BiNa2Rb (Fm-3m), (110) slab, slab thickness = 16.9 Å by hybrid DFT (HSE06) -> computed Eg 0.32 eV